Computed values

- Mo(110) with half a monolayer of O adsorbed at three-fold hollows in a (2×1) pattern, surface Mo atom (bonded to 2 O and 10 Mo, and to N of the adsorbate; 1.0 Å below the adsorbate-free surface's top heavy atom) beside intact adsorbed Hf(NEtMe)4, adsorbate coverage of 0.55 per nm²: r2SCAN on r2SCAN+rVV10 geometries (remark: at best metastable, as a reacted form is lower) ground-state Bader charge of Mo 0.71 e, final-state partial charge on Mo from Bader analysis, including the charge of the core hole 0.24 e
- a-HfO₂ (6.7 OH/nm²), Mo atom (in a molecule with no bond to the surface; bonded to 6 C) of intact adsorbed Mo(CO)6, adsorbate coverage of 0.84 per nm²: r2SCAN on r2SCAN+rVV10 geometries (remark: one small patch, and a learned potential made the glass) ground-state Bader charge of Mo 1.40 e, final-state partial charge on Mo from Bader analysis, including the charge of the core hole 1.12 e, Bader electrons gained by the adsorbate upon core-hole creation (overestimates the charge transfer) 0.05